B20 PtAl, (001) face, 4.9 Å thick film
functional: GGA-PBE
density of states within about 0.2 eV of the Fermi level: 0.399 states/eV per atom

orthorhombic ScNb2VB4 (#38), (010) face, 6.6 Å thick film
functional: GGA-PBE
density of states within about 0.2 eV of the Fermi level: 0.725 states/eV per atom